formula; space group; system; theory; remark; result
SrAl12; I4/mmm; (210) face; r2SCAN; -; surface energy γ 0.91 J/m2
MnPd15Se32; P-1; (001) face; r2SCAN; -; surface energy γ 0.52 J/m2
Ni2GeO4; Fd-3m; (100) face; r2SCAN+U+rVV10; -; surface energy γ 1.95 J/m2
Ti4C3N; Pm-3m; -; OFR2; -; net magnetic moment μ 0.00 μ_B/atom
FeCo5; Cmmm; (131) face; RPBE; -; DFT-RPBE adsorption energy Ead of molecularly adsorbed N2 -0.09 eV
SrTiSi3O9; P-6c2; (10-11) face; r2SCAN; perhaps lowered by a distortion; surface energy γ 1.38 J/m2
Ni2In-type Zr2Al; -; -; r2SCAN; -; "transport spin polarisation Pt (negative for minority spin) 0.00 %; lowest plasma frequency ωp along any direction 3.47 eV; largest principal plasma frequency 4.68 eV; ρ0λ 12.7 10⁻¹⁶ Ω m²; best-axis resistivity scaling figure of merit ρ0 × λ 9.4 10⁻¹⁶ Ω m²; product of bulk resistivity and mean free path along the least favourable axis 15.4 10⁻¹⁶ Ω m²"
Ga7AlP8; F-43m; -; DD-r2SCANH with spin-orbit coupling; -; calculated E_gap 2.35 eV